Simulation summary

When PdBaP2O7 [P-1] is calculated with r2SCAN, the volumetric mass density is 4.34 g/cm^3, the energy above the lowest-energy combination of other phases is 105 meV atom⁻¹ and the cohesive energy is 5.25 eV/atom.
When AlCuNi6 [Fm-3m] is calculated with r2SCAN, the volumetric mass density is 8.48 g/cm^3, the energy above the lowest-energy combination of other phases is 49 meV atom⁻¹, the cohesive energy is 4.57 eV/atom and the D(E_F) is 0.74 per eV per atom.
We ran r2SCAN on Nb5Bi [Cmmm] and found that its volumetric mass density is 9.80 g/cm^3, its energy above the lowest-energy combination of other phases is 55 meV atom⁻¹, its cohesive energy is 5.72 eV/atom and its D(E_F) is 0.76 per eV per atom.
When Fe5Sr5O14 [C2/m] is calculated with r2SCAN, the volumetric mass density is 5.45 g/cm^3, the energy above the lowest-energy combination of other phases is 3 meV atom⁻¹, the cohesive energy is 5.33 eV/atom and the D(E_F) is 0.07 per eV per atom.
We ran r2SCAN+rVV10 on CaSn2F6 [P21/c] and found that its volumetric mass density is 4.45 g/cm^3, its energy above the lowest-energy combination of other phases is 63 meV atom⁻¹ and its cohesive energy is 4.61 eV/atom.
We ran r2SCAN+rVV10 on RbGaSe3 [P21/c] and found that its volumetric mass density is 4.29 g/cm^3, its energy above the lowest-energy combination of other phases is 29 meV atom⁻¹ and its cohesive energy is 3.28 eV/atom.
When PbPo [Fm-3m] is calculated with r2SCAN+rVV10, the volumetric mass density is 9.54 g/cm^3, the energy above the lowest-energy combination of other phases is -143 meV atom⁻¹ and the cohesive energy is 3.11 eV/atom. Experiment gives it a density of 9.6 g/cm³ (halite).
We ran r2SCAN+rVV10 on In4Lu5 [P6_3/mcm] and found that its volumetric mass density is 9.79 g/cm^3, its energy above the lowest-energy combination of other phases is 6 meV atom⁻¹, its cohesive energy is 4.22 eV/atom and its D(E_F) is 0.65 per eV per atom.
We ran r2SCAN on InCuGd [P-62m] and found that its volumetric mass density is 8.71 g/cm^3, its energy above the lowest-energy combination of other phases is -13 meV atom⁻¹, its cohesive energy is 3.89 eV/atom and its D(E_F) is 0.45 per eV per atom.
We ran r2SCAN on Ta2NbC2 [R-3m] and found that its volumetric mass density is 12.43 g/cm^3, its energy above the lowest-energy combination of other phases is 11 meV atom⁻¹, its cohesive energy is 8.17 eV/atom and its D(E_F) is 0.27 per eV per atom.
We ran r2SCAN+rVV10 on Cd2SiO4 [Fddd] and found that its volumetric mass density is 6.08 g/cm^3, its energy above the lowest-energy combination of other phases is -16 meV atom⁻¹ and its cohesive energy is 4.79 eV/atom.
We ran r2SCAN on dicalcium stannate (Ca2SnO4) [Pbam] and found that its volumetric mass density is 4.79 g/cm^3, its energy above the lowest-energy combination of other phases is -28 meV atom⁻¹ and its cohesive energy is 5.40 eV/atom.